Computed values

Crystal & Case & Functional & Newly formed Al–N bond distance in the final state [Å] \\
\hline
β-Si$_{3}$N$_{4}$(0001) (NH$_{2}$: 6.0/nm², NH: 6.0/nm²) & reaction Si-N-H* + AlMe3 → Si-N-AlMe2* + CH4 (next cycle's ligand exchange; following N-H* + SiCl4 → N-SiCl3* + HCl and then N-SiCl3* + NH3 → N-SiCl2(NH2)* + HCl and then N-SiCl2(NH2)* + NH3 → N-SiCl(NH2)2* + HCl and then N-SiCl(NH2)2* + NH3 → N-Si(NH2)3* + HCl; the grafted Si is bonded to one NH of the surface), calculated in a cell of 1.50 square nanometers & r²SCAN+rVV10 & 1.83 \\